Simulation summary

## a free-standing (110) film of 12 cation layers cut from cubic (fluorite, Fm-3m) CeO2, bare
r2SCAN+rVV10 results
remark: not checked against measurements
surface stress fxx (x along the 5.43 Å cell edge, tensile > 0): -0.64 N/m
surface stress perpendicular to the 5.43 Å cell edge (tensile positive): 3.47 N/m
abs. shear surface stress (along the 5.43 Å cell axis): 0.01 N/m